According to the study of a defect (r2SCAN+rVV10, against HSE06's band edges), the In_i defect in wurtzite indium monoantimonide has a ΔEf of the defect at midgap under optimal growth conditions for its formation of 0.84 eV and a ΔEf of the interstitial (EF at mid-gap, μ of the pure element) of 0.84 eV.

At the r2SCAN+rVV10 level, InSn2Te3 (P-3m1, #164) shows an elongation of the equilibrium morphology of 1, a flatness of the Wulff construction of 1.03, an area fraction of the dominant facet family in the Wulff shape of 32 %, an average surface energy of the equilibrium crystal shape of 0.38 J m⁻², a ΔEf (5 nm particle) of -0.215 eV per atom and a Wadell sphericity of the Wulff polyhedron of 0.95.

According to an optimally tuned hybrid, P4O6 (phosphorus(III) oxide) (I-43m, #217) has a calculated VBM–CBM gap of 7.3 eV.

According to PET-MAD, on structures that it relaxed and DFT didn't, a TaFeB3(131) slab (Cmcm, #63) (remark: on (131), with the saddle 0.26 eV below the gas) has an energy barrier for dissociating gaseous H2O on the surface from a machine learning force field (MLFF), with structures optimised by the same model of 0.00 eV.